compound & space group & system & observed & theory & remark & result \\
\hline
2H-WTe2 & - & nanosheet, number of layers: 1 & WTe2 (1T'): band gap = 0.06 eV (monolayer, film, epitaxial, approximate, spin-orbit gap, STS and ARPES) & rev-vdW-DF2 & - & calculated band gap 1.12 eV \\
orthorhombic CuAsSe & Pnma, orthorhombic & - & - & r2SCAN & - & density of states within about 0.4 eV of the Fermi level 0.128 states/eV per atom \\
orthorhombic VCdO3 & Pnma, orthorhombic & (100) face, 14.3-Å-thick slab & - & r2SCAN & - & electron affinity 3.50 eV \\
rhombohedral TlKI2 & R-3m, rhombohedral & substitutional Pb on the Tl site, substituted fraction x = 1/7 & - & HSE06 & - & lattice constant a 5.124 Å; lattice constant c 23.92 Å; mean distance from the doped site to its 6 nearest neighbours 3.530 Å; change in volume per atom -0.250 % \\
cubic GaInAgLa & F-43m, cubic & (110) face, 5.0-Å-thick slab & - & HSE12+SOC & - & ionization energy 3.52 eV \\
monoclinic SmRbC2O6 & C2/c, monoclinic & - & - & PBEsol & - & density of states within about 0.4 eV of the Fermi level 0.529 states/eV per atom; spin polarisation near the Fermi level 99.98 %; largest spin moment on one atom 4.987 μB \\
tetragonal Ni4CoFe5 & P4/mmm, tetragonal & - & - & PET-OMat-S (machine-learned potential) & without LO-TO splitting & highest zone-center phonon frequency 287 cm-1 \\
trigonal ordered Cs0.5K0.5CdSb & P-3m1, trigonal & (11-20) face, 4.8-Å-thick slab & - & HISS & - & calculated band gap 1.37 eV \\